{"formula": "Hf3Zr2TaN6", "sg": "P3m1, No. 156", "xc": "r²SCAN+rVV10", "DOS near E_F (about ±0.4 eV) [states/eV per atom]": 0.268}
{"formula": "(110) W5Mo4 surface", "sg": "I4/mmm, No. 139", "case": "13.3 Å slab", "xc": "HSEsol", "DOS near E_F (about ±0.2 eV) [states/eV per atom]": 0.492}